First-principles data

Compound & System & Functional & Remark & Result \\
\hline
model native oxide of Mo: a-MoO$_3$, 4.1 OH nm⁻² & HfCl4 adsorbed on a full inhibitor layer of butylphosphonic acid (bound by BuPO3H2 + OH* → PC4H10O3* + H2O; 3.4 per nm²), in-plane cell area 1.46 nm² & ωB97M-V//r2SCAN+rVV10 & not checked against measurements; a structure isn't fully relaxed; includes a rearrangement of the surface; one patch of a glass that a learned potential made & energy change on adsorption of the intact molecule (negative if bound) -1.69 eV \\
near-interface N_O plus H in an a-Al$_2$O$_3$/a-InGaZnO$_4$ stack & 2.5 Å into the a-InGaZnO$_4$ from interface 1 & DFT (r2SCAN) & one site in one model; includes a wider rearrangement of the stack; not checked against measurements & energy required to remove the H atom to a free neutral atom at fixed defect charge +1 3.66 eV \\
amorphous Si3N4 with 4.3 NH2 and 4.3 NH per nm² & reaction [C4H10N]H* + Ru(EtCp)2 → [C4H10N]Ru(EtCp)* + EtCpH (Ru(EtCp)2 = bis(ethylcyclopentadienyl)ruthenium) at a full inhibitor layer of butylamine (bound by BuNH2 → C4H11N*; 1.7 per nm²), 1.16 nm² cell, gas at 10 Pa & transition-state theory on ωB97M-V//r2SCAN+rVV10 & not checked against measurements; a spectator ligand has slipped on or left its metal; an unconfirmed saddle; its edge-sharing tetrahedra may be unusually reactive; one patch of a glass that a learned potential made; other bonds change too; the slab has a lower form; with estimated vibrations & log10 k$_{fwd}$ (k$_{fwd}$ in s⁻¹, adsorbed reactant) at 250 °C -26.9 \\
lone silver adatom on otherwise adsorbate-free β-Mo$_2$N(001) & - & RPBE & the same calculation in r2SCAN+rVV10 missed its lab check on metal adatoms & E$_{ads}$ (vs. isolated atom, negative = bound) -1.963 eV \\